GGA-PBEsol gives the band of the symmetric Si-Cl stretch of Cl bonded to Si (mixed with the Si-Si stretch of Si bonded to C, two Cl and Si; one mode per cell) at the reacting site after the step Si-H* + Si(nPr)Cl3 → Si-Si(nPr)Cl2* + HCl on dimerized Si(100) slab (2×1 reconstruction, one terminal H per dimer atom) (1.2 nm² cell) (remark: not checked against measurements; the product may have lower forms; rough, from few k-points) an IR intensity per cell summed over both in-plane directions of 9.3 km/mol.

GGA-PBEsol gives the band of the O-H stretch of hydrogen-bonded OH bonded to two Hf (3 modes per cell) on hydroxyl-terminated monoclinic HfO<sub>2</sub>(-111) with 2.3 terminal and 2.3 bridged OH per nm² plus 2.3 coadsorbed H<sub>2</sub>O per nm² (1.3 nm² cell) (remark: not checked against measurements; rough, from few k-points) an IR intensity per cell summed over both in-plane directions of 2000 km/mol.

r2SCAN+rVV10 predicts that the band of the antisymmetric Mo-O stretch of O bonded to Mo (mixed with the bend of OH bonded to Ge; one mode per cell) at the reacting site after the step O-H* + MoO2Cl2 → O-MoO2Cl* + HCl on Ge(100)-2×1 saturated with one OH and one H per dimer (OH groups aligned on one side of the row) (1.3 nm² cell) (remark: not checked against measurements; this method's intensities are noisy on Si and Ge, and weak ones by twofold or more; the product may have lower forms) has an IR band intensity per simulation cell (electric field along the surface normal) of 120 km/mol.

r2SCAN+rVV10 predicts that the band of the symmetric N-H stretch of weakly hydrogen-bonded NH2 bonded to Al and Mo (one mode per cell) at the reacting site after the step N-H* + MoO2Cl2 → N-MoO2Cl* + HCl on (NH<sub>2</sub> + H)/AlN(10-10) at full coverage (one NH<sub>2</sub> atop each surface Al, one H atop each surface N) (0.9 nm² cell) (remark: not checked against measurements; the product may have lower forms) has an IR band intensity per simulation cell (electric field along the surface normal) of 0.2 km/mol.

HSE06-D3(BJ) gives the band of the bend of OH bonded to Si (mixed with the motion of the slab's own bonds; antisymmetric Si-O stretch of OH bonded to Si; the 2nd highest in wavenumber of 4 such; 2 modes per cell) on OH-terminated amorphous SiO<sub>2</sub> (4.1 OH nm⁻²) (1.5 nm² cell) (remark: not checked against measurements; one small patch, and a learned potential made the glass) an IR band intensity per simulation cell (electric field along the surface normal) of 6.0 km/mol.

GGA-PBEsol predicts that the band of the N-H stretch of weakly hydrogen-bonded NH bonded to two Si (one mode per cell) at the reacting site after the step N-H* + Si(nPr)Cl3 → N-Si(nPr)Cl2* + HCl on NH<sub>2</sub>/NH-terminated β-Si<sub>3</sub>N<sub>4</sub>(0001) (6.0 NH<sub>2</sub> nm⁻², 6.0 NH nm⁻²) (1.5 nm² cell) (remark: not checked against measurements; the product may have lower forms; rough, from few k-points) has an IR intensity per cell summed over both in-plane directions of 150 km/mol.

rev-vdW-DF2 predicts that the band of the bend of OH bonded to two Al (the 3rd highest in wavenumber of 3 such; one mode per cell) at the reacting site after the step O-H* + Hf(OMe)4 → O-Hf(OMe)3* + MeOH on hydroxylated α-Al<sub>2</sub>O<sub>3</sub>(0001) with a bridging OH density of 15.3 nm⁻² (1.4 nm² cell) (remark: not checked against measurements; the product may have lower forms) has an IR band intensity per simulation cell (electric field along the surface normal) of 53 km/mol.

rev-vdW-DF2 gives the band of the symmetric C-H stretch of CH3 bonded to C (one mode per cell) at the reacting site after the step EtSH → SEt* + H* (EtSH dissociates at a bond to H) on bare (110)-oriented Mo (1.1 nm² cell) (remark: not checked against measurements; the product may have lower forms) an IR band intensity per simulation cell (electric field along the surface normal) of 4.9 km/mol.

rev-vdW-DF2 gives the band of the Si-O stretch of O bonded to Si and two Zn (one mode per cell) at the reacting site after the step O-H* + SiMe3(NMe2) → O-SiMe3* + HNMe2 on hydroxylated wurtzite ZnO(0001), with 5.6 bridging OH per nm² (1.1 nm² cell) (remark: not checked against measurements; the slab has an unscreened polarization field; the product may have lower forms) an IR band intensity per simulation cell (electric field along the surface normal) of 160 km/mol.

GGA-PBEsol predicts that the band of the bend of GeH bonded to Ge and two Si (2 modes per cell) at the reacting site before the step Si-H* + HfCl4 → Si-HfCl3* + HCl on Si0.5Ge0.5(100)-(2×1), with one H on each dimer atom (1.2 nm² cell) (remark: not checked against measurements; one random arrangement of the alloy) has an IR band intensity per simulation cell (electric field along the surface normal) of 0.3 km/mol.

GGA-PBEsol predicts that the band of the C-H stretch of CH3 bonded to N (the highest in wavenumber of 5 such; one mode per cell) at the reacting site after the step Hf(NMe2)4 → Hf(NMe2)3* + NMe2* on bare (0001)-oriented Ru (1.0 nm² cell) (remark: not checked against measurements; the product may have lower forms) has an IR band intensity per simulation cell (electric field along the surface normal) of 0.9 km/mol.

GGA-PBEsol predicts that the band of the scissor of OH2 bonded to Ga (the lower in wavenumber of 2 such; 2 modes per cell) on GaN(0001), with OH on three in four of the top Ga atoms and H2O on the rest (1.0 nm² cell) (remark: not checked against measurements; the slab has an unscreened polarization field; rough, from few k-points) has an IR intensity per cell summed over both in-plane directions of 63 km/mol.